Simulation summary

formula  space group  case  functional  remark  result
Ag3Sr  P63/mmc  -  PBEsol  -  calculated band gap 0.00 eV
C14H22CuN4  P-1  -  HSE06+D3(BJ)  doubtful: the cell isn't fully relaxed  mean electron effective mass 5.98 electron masses
GeClF3  Cmc21  at 4 GPa  HSE06+BSE  -  binding energy of the lowest direct exciton 2.182 eV; energy of the lowest bright exciton 5.295 eV; refractive index at 589 nm with excitons 1.631
PtPdSe2O6  P-1  under uniaxial strain of -2% in the [001] direction  HSE06  -  calculated smallest direct gap 2.849 eV